Computed values

* orthorhombic ruthenium boride (Ru3B) in Cmcm: N12 theoretical band gap 0.00 eV
* D03 Ta3W in Fm-3m, (110) surface, 9.2 Å film: DFT (r2SCAN) mean distance to the nearest neighbour 2.738 Å, distance between the film's outermost nuclei 6.884 Å, shortest distance between two atoms 2.699 Å
* trigonal TiSn4S7Se3 in P3m1: HSE06+D3(BJ) theoretical widest gap near the Fermi level 0.991 eV, theoretical gap between filled and empty levels 0.991 eV
* Bi2Se2ICl in Pmn21: WC electron effective mass 0.45 electron masses
* tetragonal La12Y3In intermetallic in P4/mmm: DFT (PBEsol) density of states within about 0.4 eV of the Fermi level 1.408 states/eV per atom
* monoclinic Ga3NPSb(010) in Cm, 7.5 Å film: r²SCAN+SOC electron affinity 3.68 eV
* hexagonal AgCuGa intermetallic in P-6m2, In_Ga, 1 in 12: DFT (r2SCAN) lattice constant a 4.317 Å, lattice constant c 2.795 Å, mean distance from the doped site to its 11 nearest neighbours 2.814 Å, change in volume per atom 1.290 %
* triclinic Na2SVO4F3 in P-1, Va_V⁰ (site 1 of 2), 44-atom cell: hybrid DFT (HSE06) theoretical widest gap near the Fermi level 2.507 eV, theoretical gap between filled and empty levels 2.507 eV, net spin moment of the cell 3 μB, largest spin moment on one atom 0.843 μB
* CrPdAgAu in Pmmm: hybrid DFT (HSE06) volume 16.5 Å³ per atom
* monoclinic Li2Ga2Se3S in C2: DFT (PBEsol) electron effective mass 0.25 electron masses
* monoclinic cesium rubidium lanthanum fluoride (CsRb2LaF6) in C2/m, (010) surface plane, 10.5 Å film: DFT (PBEsol) ionization energy 7.00 eV
* orthorhombic Zn5Se2Te3 in Imm2: DFT (PBEsol) hole mass (harmonic mean over directions) 0.364 m_e, shear modulus (Hill average) 25.73 GPa, Young's modulus (Hill average) 66.80 GPa, Poisson's ratio (Hill average) 0.298, longitudinal speed of sound in a polycrystal 3.983 km/s
* orthorhombic TiCo intermetallic in Pnma, (100) surface plane, 13.0 Å film: DFT (r2SCAN) mean distance to the nearest neighbour 2.376 Å, distance between the film's outermost nuclei 12.05 Å, shortest distance between two atoms 2.363 Å
* trigonal TiMoSe3Te in P3m1: HSE06+D3(BJ) density of states within about 0.4 eV of the Fermi level 0.226 states/eV per atom
* tetragonal lanthanum iridium rhodium germanide (La2Ir4RhGe3) in P-4m2: rev-vdW-DF2 density of states within about 0.4 eV of the Fermi level 0.591 states/eV per atom
* NaN3 in R-3m, (10-10) surface, 7.4 Å film: rev-vdW-DF2 (remark: doubtful: it includes the strain energy of another functional's geometry) surface energy 0.54 J/m²
* Engel's salt (KMgH9C2O10), H_i⁰, 46-atom cell: hybrid DFT (HSE06) theoretical widest gap near the Fermi level 5.000 eV, theoretical gap between filled and empty levels 5.000 eV, net spin moment of the cell 1 μB, largest spin moment on one atom 0.696 μB
* tetragonal CaZnGa3 intermetallic in I4mm: DFT (PBEsol) formation energy -0.40 eV per atom
* Ti3FeRh2 in P4/mmm, (101) surface, 8.4 Å film: DFT (r2SCAN) mean distance to the nearest neighbour 2.487 Å, distance between the film's outermost nuclei 7.336 Å, shortest distance between two atoms 2.329 Å
* MgCd3Se2Te2 in Cm: PET-OMat-S (machine-learned potential) formation energy -0.67 eV per atom
* monoclinic In7GaP7Sb in Cm, In_i⁰, 32-atom cell, from the pure elements: DFT-LDA (remark: doubtful: it includes the strain energy of another functional's geometry) formation energy 2.55 eV
* In4Bi in C2/m, (010) surface, 4.7 Å film: rMS-RPBEl density of states within about 0.2 eV of the Fermi level 0.368 states/eV per atom
* Ti8Mn2Co5Rh in I4/mmm: PET-OMat-S (machine-learned potential) shear modulus (Hill average) 62.51 GPa, Young's modulus (Hill average) 166.5 GPa, highest zone-centre vibration of the computed cell 342.2 cm⁻¹, energy of mixing from Ti4MnRh3 and Ti4MnCo3 in the P4/mmm structure 7.525 meV/atom, Poisson's ratio (Hill average) 0.332, longitudinal speed of sound in a polycrystal 6.003 km/s
* Sr2Ca2Zn3 in R-3m, neutral Ca interstitial, 28-atom cell: GAM density of states within about 0.4 eV of the Fermi level 0.830 states/eV per atom
* tetragonal Fe3Co3Ni intermetallic in I4mm, (110) surface plane, 6.9 Å film: r²SCAN+rVV10 density of states within about 0.2 eV of the Fermi level 0.783 states/eV per atom, spin polarisation near the Fermi level -63.33 %, largest spin moment on one atom 3.223 μB
* orthorhombic cesium copper selenide (CsCuSe) in Cmcm, (100) surface plane, 10.9 Å film: DFT (r2SCAN) surface energy 0.29 J/m²
* HgZn4STe4 in R3m, (11-20) surface, 4.3 Å film: r²SCAN+rVV10 ionization energy 5.66 eV
* rhombohedral LaZnPS in R-3m: DFT (PBEsol) bulk modulus 66 GPa
* rhombohedral Sc4PdNi2Ag intermetallic in R-3m, Sc_Pd⁰, 32-atom cell: vdW-DF3-opt2 density of states within about 0.4 eV of the Fermi level 0.865 states/eV per atom
* Cs3Ag3As2 in R-3m: DFT (PBEsol) formation energy -0.34 eV per atom
* orthorhombic potassium lanthanum manganese oxide (KLa2MnO5) in Immm: DFT (r2SCAN) density 5.437 g/cm³, mean distance to the nearest neighbour 2.247 Å, lattice constant a 3.913 Å, lattice constant b 6.168 Å, lattice constant c 11.44 Å, mean distance from La to its 7 nearest neighbours 2.474 Å
* trigonal Cu2PtC6N8H6 in P-3m1, C_Cu⁰, 69-atom cell: vdW-DF-C09 net spin moment of the cell 1 μB, largest spin moment on one atom 0.809 μB